First-principles data

DFT (r2SCAN) run on monoclinic sodium hexafluoroferrate(III) (P21/c), neutral interstitial hydrogen (H(i)), 40-atom cell finished: net spin moment of the cell = 19 μB, largest spin moment on one atom = 4.115 μB
DFT (PBEsol) run on tetragonal Ba3CaF8 (I4/mmm), neutral barium monovacancy (VBa) (site 1 of 2), 24-atom cell (remark: doubtful: it relaxed to a cell whose proportions differ from the given one's by over 8%) finished: net spin moment of the cell = 2 μB, largest spin moment on one atom = 0.109 μB
MS-B86bl run on rutile stannic oxide, ruthenium-on-tin substitution (RuSn), 1 in 8 finished: net spin moment of the cell = 2 μB, largest spin moment on one atom = 1.486 μB
DFT (LDA) run on chalcopyrite AGS, tellurium-on-silver substitution (TeAg), 10% Te finished: net spin moment of the cell = 1 μB, largest spin moment on one atom = 0.275 μB
vdW-DF-C09 run on NiCN2 (Cmcm), As substituting for N, 1 in 16 finished: net spin moment of the cell = 0.088 μB, largest spin moment on one atom = 1.147 μB
PBEsol+SOC run on monoclinic CoC14N2H18O5 (Pm), fluorine-on-oxygen substitution (FO) (site 1 of 5), 1 in 5 finished: net spin moment of the cell = 1.998 μB, largest spin moment on one atom = 2.287 μB, largest orbital moment on one atom, in size = 0.247 μB
r2SCAN+rVV10 run on tetragonal RuAl2 (I4/mmm), manganese-on-aluminum substitution (MnAl), 1 in 32 finished: net spin moment of the cell = 4 μB, largest spin moment on one atom = 3.821 μB
DFT (PBEsol) run on monoclinic Cd3Hg2ZnSe6 (Pm), arsenic-on-selenium substitution (AsSe) (site 5 of 6), 1 in 12 (remark: doubtful) finished: net spin moment of the cell = 0.200 μB, largest spin moment on one atom = 0.046 μB
PBEsol+SOC run on MgSiO3 post-perovskite (Cmcm), Co substituting for Mg, 1 in 6 finished: net spin moment of the cell = 2.995 μB, largest spin moment on one atom = 2.518 μB, largest orbital moment on one atom, in size = 0.186 μB
PBE0 run on monoclinic In5Ga2As3Sb4 (Cm), neutral antimony antisite on the indium site (SbIn) (site 5 of 5), 42-atom cell (remark: doubtful) finished: net spin moment of the cell = 0.000 μB
DFT (r2SCAN) run on rhombohedral CsMgH3 (R-3m), sodium-on-magnesium substitution (NaMg) (site 1 of 2), 16.7% Na finished: net spin moment of the cell = 1 μB, largest spin moment on one atom = 0.052 μB
r2SCAN+rVV10 run on rhombohedral Ba2LaRuO6 (R-3), neutral lanthanum antisite on the barium site (LaBa), 30-atom cell (remark: not the ground state) finished: net spin moment of the cell = 8 μB, largest spin moment on one atom = 1.715 μB
DFT (LDA) run on Mo2Se3Te (Imm2), Bi substituting for Mo (site 2 of 3), 25% Bi (remark: doubtful) finished: net spin moment of the cell = 0.269 μB, largest spin moment on one atom = 0.130 μB
r2SCAN+rVV10 run on triclinic NaNiAsO4 (P-1), neutral oxygen monovacancy (VO) (3-fold site), 42-atom cell finished: net spin moment of the cell = 12 μB, largest spin moment on one atom = 1.683 μB
DFT (PBEsol) run on L12 Fe3Ge, nickel-on-germanium substitution (NiGe), 1 in 8 (remark: doubtful) finished: net spin moment of the cell = 53.09 μB
DFT (PBEsol) run on monoclinic Ca2LaRuO6 (Pc), chlorine-on-oxygen substitution (ClO) (site 4 of 6), 1 in 24 (remark: not the ground state) finished: net spin moment of the cell = 11 μB, largest spin moment on one atom = 1.576 μB